Within PET-OMATPES, in a cluster expansion on structures that the potential relaxed and DFT didn't, FeCo3B4 (Pm) (pair: Co Fe) (remark: not scaled to DFT) is found to have a fractional antisite occupancy at 1000 K from a cluster expansion fitted to a machine-learning interatomic potential and scaled to DFT of 75 % and an ordering energy from an MLIP-based cluster expansion, scaled to DFT of 1 meV per atom.